Computed values

Task: estimate the HISS result for the Sc2NO(001) surface (C2/c, No. 15) (8.9 Å slab).
Answer: calculated band gap 0.00 eV